Compound  Symmetry  Functional  Remark  Magnetic moment [μB/atom]
Mn2Fe3NiB3  Fmmm  r²SCAN  the magnetic order is undecided  0.00
Nb3FeBi6O18  P1  HSE  -  0.00
BaGe2NbN5  R3m  r²SCAN  -  0.00
NiV3Sb5  P-3m1  r2SCAN+rVV10  the magnetic order is undecided  0.21
TiTaBi2  Cm  r2SCAN+rVV10  -  0.00
Zr3CO4  Pnma  r2SCAN+rVV10  -  0.00
ZrYO2N  P6_3cm  r²SCAN  -  0.00
Bi2TlK2F10  P4/mbm  r²SCAN  -  0.00
Ti2RuSi  I4/mcm  r²SCAN  the magnetic order is undecided  0.26
AlO4N  Pca2_1  r2SCAN+rVV10  -  0.00
Y3O3TeCl  P4mm  r2SCAN+rVV10  the magnetic order is undecided  0.00
AlFe4  I4/m  r²SCAN  -  2.03
Co4VO10P  C2  r2SCAN+U  -  0.00
RbN  P-62m  r²SCAN  -  0.17
SnPtIrSiSb  Pnma  r2SCAN+rVV10  -  0.00
CsFeO2  I-42d  HSE  -  0.00